Calculated properties

With r2SCAN with spin–orbit coupling, we obtain for IrFeP (F-43m) a μ_orb of Fe (spins ∥ [1 −1 1]) of 0.055 Bohr magnetons and a μ_orb of Fe (spins ∥ [110]) of 0.031 Bohr magnetons. With r2SCAN with spin–orbit coupling, we obtain for Zn2IrNi9 (P4/mmm) a m_orb(Ir) for M ∥ c of 0.105 Bohr magnetons and an Ir orbital moment for magnetization along the a axis of 0.132 Bohr magnetons. Calculations on Co2SbAs (Pmmn) with r2SCAN with spin–orbit coupling yield a μ_orb of Co (spins ∥ [104]) of 0.050 Bohr magnetons and a m_L(Co) with the spin axis along [1 0 −0.08] of 0.043 Bohr magnetons. Calculations on YMn6Sn6 (P6/mmm) with r2SCAN with spin–orbit coupling yield a m_orb(Y) for M ∥ c of 0.004 Bohr magnetons, a m_orb(Mn) for M ∥ c of 0.016 Bohr magnetons, an Y orbital moment for magnetization along the a axis of -0.017 Bohr magnetons and a Mn orbital moment for magnetization along the a axis of 0.022 Bohr magnetons. With r2SCAN with spin–orbit coupling, we obtain for AgFeCa2N (P4/mmm) a Fe orbital moment for magnetization along the a axis of 0.025 Bohr magnetons. Calculations on Fe5CrV6 (Immm) with r2SCAN with spin–orbit coupling yield an orbital magnetic moment of chromium with spins along the b axis of -0.005 Bohr magnetons and a m_orb(Cr) for M ∥ c of -0.006 Bohr magnetons. With r2SCAN with spin–orbit coupling, we obtain for Pd6Fe2Cr (Fmmm) a m_orb(Cr) for M ∥ c of 0.006 Bohr magnetons, a m_orb(Fe) for M ∥ c of 0.046 Bohr magnetons, a Cr orbital moment for magnetization along the a axis of 0.008 Bohr magnetons and a Fe orbital moment for magnetization along the a axis of 0.046 Bohr magnetons. With r2SCAN with spin–orbit coupling, we obtain for CrAgCaCl6 (P-31c) a m_orb(Cr) for M ∥ c of -0.019 Bohr magnetons and a μ_orb of Cr (spins ∥ [1 −1 0]) of -0.018 Bohr magnetons. Calculations on Co3MnZrSc (R3m) with r2SCAN with spin–orbit coupling yield a m_orb(Sc) for M ∥ c of -0.012 Bohr magnetons, a m_orb(Zr) for M ∥ c of -0.022 Bohr magnetons, a m_orb(Mn) for M ∥ c of 0.008 Bohr magnetons, a Sc orbital moment for magnetization along the a axis of -0.011 Bohr magnetons and a Zr orbital moment for magnetization along the a axis of -0.020 Bohr magnetons. With r2SCAN with spin–orbit coupling, we obtain for 2H-GdI2 a m_orb(Gd) for M ∥ c of -0.033 Bohr magnetons, a m_orb(I) for M ∥ c of 0.004 Bohr magnetons, a Gd orbital moment for magnetization along the a axis of -0.016 Bohr magnetons and an I orbital moment for magnetization along the a axis of 0.003 Bohr magnetons. With r2SCAN with spin–orbit coupling, we obtain for Ni6MnMo (P4/mmm) a m_orb(Mn) for M ∥ c of 0.016 Bohr magnetons and a Mn orbital moment for magnetization along the a axis of 0.015 Bohr magnetons. Calculations on InPt6Rh5 (Cmmm) with r2SCAN with spin–orbit coupling yield a m_orb(In) for M ∥ c of -0.001 Bohr magnetons and an orbital magnetic moment of indium with spins along the b axis of -0.002 Bohr magnetons. Calculations on MnGaTeO6 (C2/c) with r2SCAN with spin–orbit coupling yield an orbital magnetic moment of manganese with spins along the b axis of -0.015 Bohr magnetons and a m_L(Mn) with the spin axis along [1 0 −0.73] of -0.012 Bohr magnetons. Calculations on AlFeMnCr (R3m) with r2SCAN with spin–orbit coupling yield a m_orb(Cr) for M ∥ c of -0.005 Bohr magnetons, a m_orb(Mn) for M ∥ c of 0.015 Bohr magnetons, a m_orb(Fe) for M ∥ c of 0.052 Bohr magnetons, a Cr orbital moment for magnetization along the a axis of -0.017 Bohr magnetons, a Mn orbital moment for magnetization along the a axis of 0.015 Bohr magnetons and a Fe orbital moment for magnetization along the a axis of 0.046 Bohr magnetons. With r2SCAN with spin–orbit coupling, we obtain for AgPd8Ni2 (C2/m) a m_L(Ni) with the spin axis along [0.17 0 1] of 0.077 Bohr magnetons. Calculations on CoMoP (P-62m) with r2SCAN with spin–orbit coupling yield a Co orbital moment for magnetization along the a axis of 0.015 Bohr magnetons.